Simulation summary

Task: estimate the DD-RSH-CAM result for AlPO4 in Pnma.
Answer: computed DD-RSH-CAM E<sub>g</sub>(min. direct) − E<sub>g</sub>(fundamental) 0.07 eV